Computed values

Within HSE06 on r2SCAN geometries, 1.4×10²¹ cm⁻³ Si-doped InAlP2 (P-4m2 host, Al-site dopant fraction 12.5%) (ordered alloy, periodic array of neutral dopants, at the undoped r2SCAN lattice, no spin-orbit coupling) (remark: this method missed its lab check) is found to have a m*_opt (undoped host, rigid bands, same electron concentration) of 0.438 m_e and an unscreened intraband plasma energy ħω_p of the dopant-free host with the Fermi level rigidly shifted to the same electron density of 2.07 eV.
Zn-substituted InAlP2 (P-4m2, 6.25% of In atoms replaced, dopant density 6.8×10²⁰ cm⁻³) (ordered alloy, periodic array of neutral dopants, at the undoped r2SCAN lattice, no spin-orbit coupling) was studied in r²SCAN (remark: the same calculation in HSE06 missed its lab check), where its rigid-band optical mass of the undoped host at the same hole density equals 0.661 m_e and its unscreened intraband plasma energy ħω_p of the dopant-free host with the Fermi level rigidly shifted to the same hole density equals 1.19 eV.
Te-doped InAlP2 (P4̅m2), 1.56% Te_P, 3.4×10²⁰ cm⁻³ (ordered alloy, periodic array of neutral dopants, at the undoped r2SCAN lattice, no spin-orbit coupling) was studied in TASK on r2SCAN geometries (remark: the same calculation in HSE06 missed its lab check), where its m*_opt (undoped host, rigid bands, same electron concentration) equals 0.504 m_e and its unscreened intraband plasma energy ħω_p of the dopant-free host with the Fermi level rigidly shifted to the same electron density equals 0.965 eV.
the F-43m AlSb host with tellurium incorporated at 1.56% of the antimony lattice positions (2.7×10²⁰ cm⁻³) (periodic array of neutral dopants, at the undoped r2SCAN+rVV10 lattice, no spin-orbit coupling) was studied in r²SCAN (remark: the same calculation in HSE06 missed its lab check), where its m*_opt (undoped host, rigid bands, same electron concentration) equals 0.390 m_e and its unscreened intraband plasma energy ħω_p of the dopant-free host with the Fermi level rigidly shifted to the same electron density equals 0.972 eV.
heavily F-doped α-Ga2O3 (R-3c), [F] = 6.5×10²⁰ cm⁻³ (1.04% of O sites) (periodic array of neutral dopants, at the undoped r2SCAN lattice, no spin-orbit coupling) was studied in r²SCAN (remark: the same calculation in HSE06 missed its lab check), where its m*_opt (undoped host, rigid bands, same electron concentration) equals 0.374 m_e and its unscreened intraband plasma energy ħω_p of the dopant-free host with the Fermi level rigidly shifted to the same electron density equals 1.55 eV.
BP (space group F-43m) doped with Ge to 2.7×10²¹ cm⁻³ (6.25% substitution of B) (periodic array of neutral dopants, at the undoped r2SCAN lattice, no spin-orbit coupling) was studied in r²SCAN (remark: the same calculation in HSE06 missed its lab check), where its m*_opt (undoped host, rigid bands, same electron concentration) equals 0.443 m_e and its unscreened intraband plasma energy ħω_p of the dopant-free host with the Fermi level rigidly shifted to the same electron density equals 2.89 eV.
Be-substituted Si3Ge (P-4m2, 6.25% of Ge atoms replaced, dopant density 7.5×10²⁰ cm⁻³) (ordered alloy, periodic array of neutral dopants, at the undoped r2SCAN lattice, no spin-orbit coupling) was studied in LAK on r2SCAN geometries (remark: the same calculation in HSE06 missed its lab check), where its rigid-band optical mass of the undoped host at the same hole density equals 0.389 m_e and its unscreened intraband plasma energy ħω_p of the dopant-free host with the Fermi level rigidly shifted to the same hole density equals 2.31 eV.
GaP (space group F-43m) doped with Ge to 1.5×10²¹ cm⁻³ (6.25% substitution of P) (periodic array of neutral dopants, at the undoped r2SCAN lattice, no spin-orbit coupling) was studied in r²SCAN (remark: the same calculation in HSE06 missed its lab check), where its rigid-band optical mass of the undoped host at the same hole density equals 0.483 m_e and its unscreened intraband plasma energy ħω_p of the dopant-free host with the Fermi level rigidly shifted to the same hole density equals 2.10 eV.
Within r2SCAN on r2SCAN+rVV10 geometries, Mo-site-doped 2H-MoTe2 (P63/mmc) with an atomic ratio Nb/(Mo + Nb) of 4.17% (5.4×10²⁰ cm⁻³) (bulk layered crystal, periodic array of neutral dopants, at the undoped r2SCAN+rVV10 lattice, no spin-orbit coupling) (remark: the same calculation in HSE06 missed its lab check; the sampled k-points may miss some valleys) is found to have an optical effective mass m*_opt of the dopant-free host with as many holes and a uniform neutralizing background of 1.25 m_e and an unscreened plasma energy of the undoped host at the same hole concentration with a jellium background of 0.772 eV.
Within TASK on r2SCAN geometries, cubic SrTiO3 (Pm-3m) with Ta on 3.7% of the Ti sites (6.2×10²⁰ cm⁻³) (periodic array of neutral dopants, at the undoped r2SCAN lattice, no spin-orbit coupling) (remark: the same calculation in HSE06 missed its lab check; forms that distort the whole host were lower) is found to have a m*_opt (undoped host, rigid bands, same electron concentration) of 0.748 m_e and an unscreened intraband plasma energy ħω_p of the dopant-free host with the Fermi level rigidly shifted to the same electron density of 1.07 eV.
Within TASK on r2SCAN+rVV10 geometries, 2H-WSe2 (P63/mmc) with Br on 6.25% of the Se sites (2.0×10²¹ cm⁻³) (bulk layered crystal, periodic array of neutral dopants, at the undoped r2SCAN+rVV10 lattice, no spin-orbit coupling) (remark: the same calculation in HSE06 missed its lab check) is found to have a m*_opt (undoped host, rigid bands, same electron concentration) of 0.641 m_e and an unscreened intraband plasma energy ħω_p of the dopant-free host with the Fermi level rigidly shifted to the same electron density of 2.08 eV.
cubic SrTiO3 (Pm-3m) with H/(H+O) = 1.23% (6.2×10²⁰ cm⁻³) (periodic array of neutral dopants, at the undoped r2SCAN lattice, no spin-orbit coupling) was studied in TASK on r2SCAN geometries (remark: the same calculation in HSE06 missed its lab check), where its m*_opt (undoped host, rigid bands, same electron concentration) equals 0.748 m_e and its unscreened intraband plasma energy ħω_p of the dopant-free host with the Fermi level rigidly shifted to the same electron density equals 1.07 eV.
Within LAK on r2SCAN geometries, BAs (space group F-43m) doped with S to 2.3×10²¹ cm⁻³ (6.25% substitution of As) (periodic array of neutral dopants, at the undoped r2SCAN lattice, no spin-orbit coupling) (remark: the same calculation in HSE06 missed its lab check) is found to have a m*_opt (undoped host, rigid bands, same electron concentration) of 0.419 m_e and an unscreened intraband plasma energy ħω_p of the dopant-free host with the Fermi level rigidly shifted to the same electron density of 2.74 eV.
Within r²SCAN, anatase TiO2 (I41/amd) containing 1.8×10²¹ cm⁻³ substitutional Ta on Ti sites (6.25% site fraction) (periodic array of neutral dopants, at the undoped r2SCAN lattice, no spin-orbit coupling) (remark: the same calculation in HSE06 missed its lab check) is found to have a m*_opt (undoped host, rigid bands, same electron concentration) of 1.11 m_e and an unscreened intraband plasma energy ħω_p of the dopant-free host with the Fermi level rigidly shifted to the same electron density of 1.51 eV.
Within TASK on r2SCAN geometries, S-substituted GaAlAs2 (P-4m2, 3.12% of As atoms replaced, dopant density 6.8×10²⁰ cm⁻³) (ordered alloy, periodic array of neutral dopants, at the undoped r2SCAN lattice, no spin-orbit coupling) (remark: the same calculation in HSE06 missed its lab check) is found to have a m*_opt (undoped host, rigid bands, same electron concentration) of 0.337 m_e and an unscreened intraband plasma energy ħω_p of the dopant-free host with the Fermi level rigidly shifted to the same electron density of 1.67 eV.
heavily Zr-doped α-Ga2O3 (R-3c), [Zr] = 6.5×10²⁰ cm⁻³ (1.56% of Ga sites) (periodic array of neutral dopants, at the undoped r2SCAN lattice, no spin-orbit coupling) was studied in LAK on r2SCAN geometries (remark: the same calculation in HSE06 missed its lab check), where its m*_opt (undoped host, rigid bands, same electron concentration) equals 0.377 m_e and its unscreened intraband plasma energy ħω_p of the dopant-free host with the Fermi level rigidly shifted to the same electron density equals 1.54 eV.
Within LAK on r2SCAN geometries, the F-43m AlP host with selenium incorporated at 3.12% of the phosphorus lattice positions (7.6×10²⁰ cm⁻³) (periodic array of neutral dopants, at the undoped r2SCAN lattice, no spin-orbit coupling) (remark: the same calculation in HSE06 missed its lab check) is found to have a m*_opt (undoped host, rigid bands, same electron concentration) of 0.450 m_e and an unscreened intraband plasma energy ħω_p of the dopant-free host with the Fermi level rigidly shifted to the same electron density of 1.53 eV.
Within r2SCAN on r2SCAN+rVV10 geometries, Se-site-doped 2H-WSe2 (P63/mmc) with an atomic ratio Cl/(Se + Cl) of 1.56% (5.0×10²⁰ cm⁻³) (bulk layered crystal, periodic array of neutral dopants, at the undoped r2SCAN+rVV10 lattice, no spin-orbit coupling) (remark: the same calculation in HSE06 missed its lab check) is found to have a m*_opt (undoped host, rigid bands, same electron concentration) of 0.563 m_e and an unscreened intraband plasma energy ħω_p of the dopant-free host with the Fermi level rigidly shifted to the same electron density of 1.11 eV.